DFT results

When Fe3Se (Cmcm) is calculated with hybrid DFT (HSE06) (remark: doubtful: the run may have ended in a false, metastable or unconverged electronic or spin state), the lowest zone-center optical phonon frequency (negative if imaginary) is -396.7 cm-1. When Nb2SnReSe8 (Cm) (uniaxially strained by +2.25% along [010]) is calculated with r2SCAN+rVV10, the energy relative to the unstrained structure is 3.606 meV per atom and the axial stress under uniaxial loading (tensile positive) is 2.251 GPa. We ran DFT (PBEsol) on SrCoGaO6 (P-31m) (remark: doubtful: two programs disagree under PBEsol) and found that its average DOS within approximately ±0.4 eV of the Fermi level is 0.692 states/eV per atom, its degree of spin polarisation around EF is -24.84 %, its largest single-site spin moment (m_max) is 1.156 μ_B and its relative energy vs. P312 ordering is 41.27 meV per atom. We ran vdW-DF3-opt1 on Ti4RuFe3 (I4/mmm) and found that its average DOS within approximately ±0.4 eV of the Fermi level is 0.470 states/eV per atom.